## 3-layer stack of BN in Ab Bc Ab stacking, sites lettered from the bottom, anions in capitals
optB86b-vdW results
remark: not checked against measurements
average electrostatic potential at the atoms of layer 2 relative to those of layer 1 (layers numbered from the bottom): 155.5 mV
average electrostatic potential at the atoms of layer 3 relative to those of layer 2 (layers numbered from the bottom): -155.5 mV

## AbA/BcB/AbA/BaB-stacked 4L MoS2, sites lettered from the bottom, anions in capitals
LDA results
remark: not checked against measurements
average electrostatic potential at the atoms of layer 2 relative to those of layer 1 (layers numbered from the bottom): -66.1 mV
average electrostatic potential at the atoms of layer 3 relative to those of layer 2 (layers numbered from the bottom): 78.2 mV
average electrostatic potential at the atoms of layer 4 relative to those of layer 3 (layers numbered from the bottom): -13.6 mV

## 6-monolayer-thick MoSe2 film stacked AbA/BcB/AbA/BcB/AbA/BcB from bottom to top, sites lettered from the bottom, anions in capitals
rev-vdW-DF2 results
remark: not checked against measurements
average electrostatic potential at the atoms of layer 2 relative to those of layer 1 (layers numbered from the bottom): -40.8 mV
average electrostatic potential at the atoms of layer 3 relative to those of layer 2 (layers numbered from the bottom): 50.1 mV
average electrostatic potential at the atoms of layer 4 relative to those of layer 3 (layers numbered from the bottom): -50.0 mV
average electrostatic potential at the atoms of layer 5 relative to those of layer 4 (layers numbered from the bottom): 50.1 mV
average electrostatic potential at the atoms of layer 6 relative to those of layer 5 (layers numbered from the bottom): -61.6 mV

## stack of α-In2Se3-type In2S3 (fourfold side down), α-In2Se3-type In2S3 (fourfold side up) and α-In2Se3-type In2S3 (fourfold side down) (bottom to top) in AbBcA BcAaB AbBcA stacking, sites lettered from the bottom, anions in capitals
r2SCAN+rVV10 results
remark: not checked against measurements
average electrostatic potential at the atoms of layer 2 relative to those of layer 1 (layers numbered from the bottom): 7.8 mV
electron transfer into layer 2 from the underlying layer 1: 0.00 ×10¹² cm⁻²
average electrostatic potential at the atoms of layer 3 relative to those of layer 2 (layers numbered from the bottom): -12.2 mV
electron transfer into layer 3 from the underlying layer 2: 0.05 ×10¹² cm⁻²